{"formula": "Au4 Cr1 Pd4", "sg": "I4/mmm, #139", "case": "neutral Cr-on-Au antisite defect, relative to the pure elements, supercell of 27 atoms", "xc": "r2SCAN meta-GGA", "remark": "not the ground state; doubtful: it includes the strain energy of another functional's geometry", "defect formation energy [eV]": 0.01}
{"formula": "Cu2 Rb2 S1 Te1", "sg": "Amm2, #38", "case": "neutral Rb vacancy (next to 4 Cu, 4 S and 1 Te), calculated in a cell of 36 atoms", "xc": "RS-DDH", "remark": "doubtful: the run may have ended in a false, metastable or unconverged electronic or spin state", "calculated widest gap near the Fermi level [eV]": 1.763, "largest spin moment on one atom [μB]": 0.085}
{"formula": "Bi1 Sb1 Se1 Te2", "case": "neutral Se-on-Te antisite defect (site 1 of 4) in a sheet, calculated in a cell of 20 atoms", "xc": "r2SCAN meta-GGA", "remark": "doubtful", "electron affinity [eV]": 4.72}
{"formula": "beta-CoGa", "case": "substitutional Au impurity at the Co site, substitution level 1/16", "xc": "r2SCAN meta-GGA", "lattice constant a [Å]": 2.882, "mean distance from the doped site to its 8 nearest neighbours [Å]": 2.619, "change in volume per atom [%]": 4.091}
{"formula": "Ca3Ni2Zn2Sb4", "sg": "P-3m1", "xc": "HSE06 hybrid DFT", "density of states within about 0.4 eV of the Fermi level [states/eV per atom]": 0.423}
{"formula": "K2 Mg1 Sn1 Te4", "sg": "I-42m, #121", "case": "(100) slab, 17.1-Å-thick slab", "xc": "SOGGA", "ionization energy [eV]": 5.36}
{"formula": "N2 V1 Zr1", "sg": "P4/mmm, #123", "xc": "GGA-PBEsol", "volume [Å³/atom]": 10.4}
{"formula": "Cu3 Ga2 Y1", "sg": "P63/mmc, #194", "case": "(10-10) slab, 7.1-Å-thick slab", "xc": "GGA-PBEsol", "density of states within about 0.2 eV of the Fermi level [states/eV per atom]": 0.446}
{"formula": "Ca2 Ga1 Pd2", "sg": "C2/c, #15", "xc": "PET-MAD-S 1.6 (machine-learned potential)", "energy of formation [eV/atom]": -0.80}
{"formula": "C1 K1", "sg": "I41/acd, #142", "case": "substitutional P impurity at the C site, substitution level 1/16", "xc": "WC", "net spin moment of the cell [μB]": 1, "largest spin moment on one atom [μB]": 0.451}
{"formula": "Al1 Cu1 S1 Te1", "sg": "Cc, #9", "case": "(010) slab, 7.9-Å-thick slab", "xc": "GGA-PBEsol", "electron affinity [eV]": 4.10}
{"formula": "Hf5ZrC3N3", "sg": "P3m1", "case": "Mo substituting for Hf (site 3 of 5), 1 in 15", "xc": "HSE06 hybrid DFT", "substitution energy [eV]": 2.27}
{"formula": "La2Ni3Ge", "sg": "P-6m2", "xc": "r²SCAN+rVV10", "calculated band gap [eV]": 0.00}
{"formula": "PtGaSi", "case": "(101) film, about 10 Å thick (on the ordered crystal's own axes), with Al for the outermost Ga", "xc": "HSE06 hybrid DFT", "calculated band gap [eV]": 0.00}
{"formula": "Co1 Sn2", "sg": "I4/mcm, #140", "case": "substitutional Ti impurity at the Co site, substitution level 1/8", "xc": "AM05", "remark": "doubtful: it includes the strain energy of another functional's geometry", "substitution energy [eV]": -0.12}
{"formula": "C7 Hf3 Nb3 Ti1", "sg": "Cm, #8", "case": "neutral interstitial C, calculated in a cell of 42 atoms", "xc": "r²SCAN+SOC", "density of states within about 0.4 eV of the Fermi level [states/eV per atom]": 0.245}
{"formula": "Ir1 P1 Sb1", "sg": "P21/c, #14", "case": "(001) slab, 11.5-Å-thick slab", "xc": "HSE06 hybrid DFT", "work function [eV]": 4.79}
{"formula": "Ga3 Ir1 Y2", "sg": "P63/mmc, #194", "case": "(10-10) slab, 4.7-Å-thick slab", "xc": "r2SCAN meta-GGA", "mean distance to the nearest neighbour [Å]": 2.768, "distance between the film's outermost nuclei [Å]": 3.610, "shortest distance between two atoms [Å]": 2.590}
{"formula": "Ni2SiO4 spinel", "case": "substitutional B impurity at the Ni site, substitution level 1/8", "xc": "GGA-PBEsol", "net spin moment of the cell [μB]": 13, "largest spin moment on one atom [μB]": 1.564}
{"formula": "AuAgSn2", "sg": "P21/m", "case": "(001) surface, 7.0 Å film", "xc": "HSE06 hybrid DFT", "work function [eV]": 3.98}
{"formula": "Ga1 In2 Sb3", "sg": "P3m1, #156", "case": "neutral In vacancy (site 3 of 4), relative to the pure elements, supercell of 36 atoms", "xc": "r²SCAN+rVV10", "remark": "doubtful", "defect formation energy [eV]": 2.40}
{"formula": "B4 Ga3 P7", "sg": "I-4m2, #119", "xc": "HSE06 hybrid DFT", "lattice constant a [Å]": 3.438, "lattice constant c [Å]": 35.52}
{"formula": "Al1 O6 Sc1 Y2", "sg": "P21/c, #14", "case": "(010) slab, 11.1-Å-thick slab", "xc": "r2SCAN meta-GGA", "surface energy [J/m2]": 1.49}
{"formula": "Al4 Ir1 Ni1 Ru2", "sg": "R-3m, #166", "case": "neutral Al vacancy (14-fold site), relative to the pure elements, supercell of 32 atoms", "xc": "PET-OMat-S (machine-learned potential)", "defect formation energy [eV]": 3.57}